Calculated properties

Formula & Symmetry & System & Theory & Remark & Result \\
\hline
clean (111)-oriented platinum surface & - & one impact of a neutral 6.8 eV Xe atom, 45° off normal, 0 K slab, initial line of flight 1.09 and 1.00 Å from two Pt atoms of the top layer, depth z positive into the slab from the outermost host atom & r2SCAN molecular dynamics & one trajectory, not a mean & gain in potential energy (at 352.1 fs) 1.13 eV; gain in potential energy (at 394.1 fs) 1.12 eV \\
gas-phase reaction TiCl3(NMe2) → TiHCl3 + MeN=CH2 & - & - & CCSD(T)//PBE0-D3(BJ) & not checked against measurements & reaction enthalpy at 298 K 240.8 kJ/mol \\
amorphous Ga-Zn-O with Ga:Zn = 1:2 & - & O atom (bonded to 1 Ga and 2 Zn; 2.75 Å from the defect) at an O vacancy (charge 0; the missing O was bonded to 2 Ga and 1 Zn; nearest metals Ga at 1.5 Å, Ga at 1.6 Å, Zn at 2.0 Å, Zn at 2.7 Å and Zn at 3.6 Å) & DFT (r2SCAN) & such values missed their lab check; a learned potential made the glass & quadrupole coupling C_Q of ¹⁷O 4.85 MHz; field-gradient asymmetry η 0.70 \\
a shorted capacitor of tetragonal (P4mm) BaTiO3 (001) between RuO2-ended SrRuO3(001) electrodes & - & 21 cation planes thick, ending in BaO, cubic perovskite SrRuO3 strained to fit the film, abrupt single-domain model & spin-polarized r2SCAN+rVV10 on geometries relaxed without spin & the same calculation in HSE06 missed its lab check; sensitive to spin; a band edge is near the Fermi level in r2SCAN+rVV10, so carriers may spill into the film & electron barrier (interface that the polarization points away from) 0.98 eV; electron barrier (interface that the polarization points toward) 0.19 eV; hole barrier (interface that the polarization points away from) 1.23 eV; hole barrier (interface that the polarization points toward) 2.02 eV \\
AlN (wurtzite) & - & +2% biaxial strain in the (0001) plane of the film & DFT (PBEsol) & not checked against measurements & static permittivity perpendicular to c (at fixed strain) 8.61; static permittivity along c (at fixed strain) 10.27 \\
gas-phase dissociation SnCl4(py) → SnCl3(py) + Cl & - & py: pyridine & ωB97M-V//ωB97X-D3(BJ) & not checked against measurements & bond dissociation energy at 0 K 3.40 eV \\
interstitial hydrogen near the SiO$_2$/Si(110) heterointerface & - & 5.2 Å inside a-SiO$_2$ from interface 2, coordinated by 1 O (q = +1) or 1 Si (q = -1) & hybrid DFT (HSE06) & one site in one model; one charge is only metastable; its depth differs with its charge; this method missed its lab check & transition level above valence band of Si (+1/-1) 1.30 eV; transition level below conduction band of Si (+1/-1) -0.17 eV; transition level above valence band of amorphous SiO2 (+1/-1) 4.89 eV; transition level below conduction band of amorphous SiO2 (+1/-1) 2.58 eV \\
the gas-phase dissociative ionization e⁻ + InF3(C2H4) → InF2(C2H4)⁺ + F + 2 e⁻ & - & - & r2SCAN-D4//ωB97X-D3(BJ) & not checked against measurements & thermochemical threshold energy at 0 K 12.40 eV \\
Ru (0001), bare & - & inhibitor layer of trichloro(propyl)silane (bound by Si(nPr)Cl3 → SiC3H7Cl* + 2 Cl*), in-plane cell area 1.57 nm² & RPBE//r2SCAN+rVV10 & r2SCAN+rVV10 missed its lab check on layers' densities and losses; the first product reacted further & reaction energy per added molecule (from 0 to 0.6 per nm²) -1.66 eV; reaction energy per added molecule (from 0.6 to 1.3 per nm²) -1.52 eV; reaction energy per added molecule (from 1.3 to 1.9 per nm²) -0.54 eV \\
gaseous Ru(acac)2 & - & name: bis(acetylacetonato)ruthenium & ωB97M-V//ωB97X-D3(BJ) & - & Ru 4d share of the extra electron's orbital in the relaxed anion 81 %; Ru 5s share of the extra electron's orbital in the relaxed anion 16 %; root-mean-square radius of the extra electron's orbital in the relaxed anion 1.3 Å \\
epsilon-NiIn & P6/mmm & - & DFT (r2SCAN) & not checked against measurements & Fermi surface area summed over both spins 23.0 Å⁻²; mean Fermi velocity 7.25 ×10⁵ m/s; density of states at the Fermi level 0.410 states/(eV atom) \\
CoSi & #198 & Ga substituting for Co (Ga$_{Co}$) & PBEsol + defect scattering theory & not checked against measurements; only the initial slope, as a whole at.% may add far less; may not be converged with the cell's size & residual resistivity in the dilute limit 1300 μΩ cm per at.% \\
the gas-phase reaction W((CH3)3CN)2(N(CH3)2)2 → W((CH3)3CN)(N(CH3)2)2 + (CH3)3CN & - & - & a collision-limit estimate on PBE0-D3(BJ) with Lindemann falloff & not checked against measurements; a species has a lower, rearranged form; the products need a change of spin & log10 of an upper bound on the rate constant in s⁻¹ (300 °C, in 100 Pa of N2) -26.6 \\
phosphorus-doped SiGe (F-43m) with a dopant concentration of 7.3×10²⁰ atoms/cm³ (3.12% of the silicon replaced) & - & ordered-alloy model without spin-orbit coupling, periodic arrangement of neutral dopant atoms, undoped bulk r2SCAN cell dimensions & DFT (r2SCAN) & not checked against measurements & number of free electrons per dopant 1 \\
NiSi & Pnma & free-standing 1.17 nm thick (010) film, 7 atomic layers, with 3.5 O atoms/nm² adsorbed in an ordered layer on the top face, 300 K, current along [100], by projection on atomic spheres & DFT (r2SCAN) & - & share of the ballistic conductance (layer 6 from the top, Ni/Si) 14.2 %; share of the ballistic conductance (layer 7 from the top, Ni/Si) 18.6 % \\
pair of neutral O and Ag atoms in vacuum & - & lowest electronic state found, interaction energy divided by the bare nuclear Coulomb repulsion & scalar-relativistic r2SCAN & not checked against measurements & screening function (1.8 Å apart) -0.000653 \\
beta-Si$_3$N$_4$ & - & defect pair of Hf substituting for Si and antisite Si on the N sublattice (Hf$_{Si}$–Si$_{N}$), charge +3, Cs symmetry, local vibrational mode: the 3rd highest of 3 found about its light atoms, mostly of atoms other than the defect's Si, in a phonon gap & RPBE at r2SCAN's lattice & its lab check passed, but had no case like this; further local modes may be missing; may lie within the host's longitudinal optical band & harmonic wavenumber 762 cm-1 \\
α-quartz SiO$_2$ & #154 & defect pair of As substituting for Si and a H interstitial defect (As$_{Si}$–H$_{i}$), spin magnetic moments of 1 and 0 μB in charge states +1 and 0, respectively, metastable in charge state 0 & HISS & one charge is never the lowest (negative U); this method missed its lab check & transition level above valence band (+1/0) 2.75 eV; transition level below conduction band (+1/0) 6.22 eV \\
a-Al$_2$O$_3$ (7.2 OH/nm²) & - & bis(tert-butylimido)bis(dimethylamido)molybdenum adsorbed on a full inhibitor layer of (dimethylamino)trimethylsilane (bound by SiMe3(NMe2) + H* → SiC3H9* + C2H7N; 2.7 per nm²), less one molecule per cell,, in-plane cell area 1.11 nm² & rev-vdW-DF2//r2SCAN+rVV10 & not checked against measurements; crowded by its periodic images; one patch of a glass that a learned potential made; the slab has a lower form & molecular adsorption energy (negative if bound) -0.99 eV \\
InGaZnO4 & P2/m & interstitial F, with its cations ordered, net spin 3 μB at charge +2 and 2 μB at charge +1, in a metastable form at charge +1 & HISS & the same atoms are lower as another defect & mass-weighted displacement ΔQ between the charge states (+2/+1) 3.89 amu^½ Å; largest displacement of an atom between the charge states (+2/+1) 0.30 Å \\
monoclinic (P21/c) ZrO$_2$ supercell with 6.25 La atoms per 100 cation sites and 1.56 compensating vacancies per 100 O sites, with the dopants filling consecutive cation planes stacked along [001] of the polar phase & - & supercell of Zr$_{30}$La$_2$O$_{63}$, σ$_{ij}$ = 0 for all components & r2SCAN+rVV10 & - & effective coordination number of La 5.8; mean bond length of La 2.328 Å; effective coordination number of Zr 6.7; mean bond length of Zr 2.145 Å; effective coordination number of O 3.4; mean bond length of O 2.151 Å \\
a-InGaZnO (In:Ga:Zn = 1:2:1) & - & Ga atom (bonded to 4 O and 1 H; to 4 O without the defect; 1.75 Å from the defect) at an O vacancy holding one H (charge -1; as H on metal; the missing O was bonded to 1 In, 2 Ga and 1 Zn; nearest metals Ga at 1.8 Å, In at 2.0 Å, In at 2.2 Å, Zn at 2.5 Å and In at 3.2 Å) & DFT (r2SCAN) & not checked against measurements; a learned potential made the glass; the structure isn't a minimum in HSE06; metals trap two of the electrons, and in HSE06 such forms are almost never as stable as charge +1; without the cell's charged background, about 0.2 eV higher per unit of positive charge; with the core hole its sign may differ & initial-state Ga 1s binding-energy shift (relative to its element's mean in the defect-free film) -0.29 eV; initial-state Ga 1s binding-energy shift (relative to the same atom without the defect) -0.03 eV \\
Mo$_3$Al & #223 & free-standing (111) nanofilm (thickness 0.46 nm), 7-atomic-layer slab, Al termination on both surfaces, 300 K, current ∥ [10$\bar{1}$] & DFT (r2SCAN) & not checked against measurements & ballistic conductance per width (Fermi level shifted by -0.2 eV) 0.986 G₀/nm; ballistic conductance per width (Fermi level shifted by -0.1 eV) 2.12 G₀/nm; ballistic conductance per width (Fermi level shifted by +0.1 eV) 2.45 G₀/nm; ballistic conductance per width (Fermi level shifted by +0.2 eV) 2.21 G₀/nm \\
aqueous cleavage of the Al-O bond of Al(OH)2(H2O)-OSi(OH)3 (a cluster model of a silicate of Al) by HO2⁻ (keeping its O-O bond) & - & pathway with the entering group first bound to the metal, at 1 M etchant with 3 more explicit waters & LC-ωPBE-D3(BJ)/SMD//B3LYP-D4 & this method missed its lab check; the change with temperature is unreliable; the metal has fewer neighbors than in many solids, so may react far more easily than its film; the metal may hold too few waters; ωB97M-V's barriers on metals are below measured ones; forms with a further bridge, which can be much lower, were left out & log10 of the Eyring rate per bond in s⁻¹ (80 °C, 1 mol/L of etchant) 2.7 \\
the gas-phase reaction MoCl3 → MoCl2 + Cl & - & - & a collision-limit estimate on ωB97M-V//PBE0-D3(BJ) & not checked against measurements & log10 of an upper bound on the high-pressure rate constant in s⁻¹ (200 °C) -25.3; log10 of an upper bound on the high-pressure rate constant in s⁻¹ (300 °C) -18.0; log10 of an upper bound on the high-pressure rate constant in s⁻¹ (400 °C) -12.8 \\
Au(111) with a terrace Br density of 0.9 per nm² & - & etch step *Au + *Br → AuBr(g) (the Au is an adatom, and takes Br from the terrace), 1.16 nm² slab cell & RPBE//r2SCAN+rVV10 & not checked against measurements; a higher saddle may lie on the way; another form of the site takes a further ligand with no barrier; the saddle may be that of another motion & activation barrier -0.03 eV; reverse barrier (from the adsorbed products) 0.30 eV; overall barrier (largest rise from any state to a later one, desorption included) 1.20 eV \\
bare m-HfO$_2$(001) + 5.7 HF(ads)/nm² in a rearranged geometry & - & 1.05 nm² slab cell & r2SCAN+rVV10 & a rebuilt layer, which a real surface needn't reach & shift of the vacuum level from the unmodified surface (against the potential deep in the slab) -0.36 eV \\
Ru-for-W substitution in amorphous W$_{64}$B$_{20}$N$_{16}$ & - & average over sites & DFT (r2SCAN) & a learned potential made the glass & Bader charge of Ru -0.27 e; Bader volume of Ru 14.8 Å³; magnetic moment of Ru 0.0 μB; distance from Ru to its nearest atom 2.12 Å \\
LaPd & #63 & axes a < c < b & PBEsol + Boltzmann transport with electron-phonon scattering & the same calculation in r2SCAN missed its lab check & phonon-limited resistivity at 295 K (along a) 21.1 μΩ cm; phonon-limited resistivity at 295 K (along b) 26.4 μΩ cm; phonon-limited resistivity at 295 K (along c) 15.8 μΩ cm; phonon-limited resistivity at 295 K (from the conductivity's mean over directions) 20.2 μΩ cm; electron mean free path at 295 K, as ρλ over the phonon-limited resistivity 6.00 nm \\
La-substituted rutile TiO$_2$ (12-f.u. supercell, 2 La_Ti, 1 oxygen vacancy) & - & lowest in energy of the arrangements tried, cell shape and volume relaxed, space group P1 & DFT (PBEsol) & not checked against measurements; the rutile cell is probably only metastable; the rutile cell is partly reconstructed; the rutile cell can't hold a distortion that may lower it & lowest zone-center optical phonon (35-atom cell, no LO-TO splitting) 54 cm-1; highest zone-center optical phonon (35-atom cell, no LO-TO splitting) 845 cm-1 \\
gas-phase protolysis Rh(MeCp)(chd) + HCl → Rh(chd)Cl + MeCpH & - & MeCpH: 1-methylcyclopentadiene, chd: 1,3-cyclohexadiene & ωB97M-V//ωB97X-D3(BJ) & this method missed its lab check on activation energies; the saddle lies below the separated products & activation enthalpy at 298 K (from separated reactants, singlet path) 88.6 kJ/mol \\
shorted SrNbO$_3$(001)/KNbO$_3$(001)/SrNbO$_3$(001) MFM stack (tetragonal P4mm ferroelectric, SrO electrode termination) & - & 17 cation planes thick, ending in NbO2, cubic perovskite SrNbO3 strained to fit the film, abrupt single-domain model, planes counted from the interface that the polarization points away from & r2SCAN+rVV10 & not checked against measurements & mean cation Bader charge in cation plane 13 2.80 e; mean cation Bader charge in cation plane 14 0.83 e; mean cation Bader charge in cation plane 15 2.78 e; mean cation Bader charge in cation plane 16 0.83 e; mean cation Bader charge in cation plane 17 2.72 e \\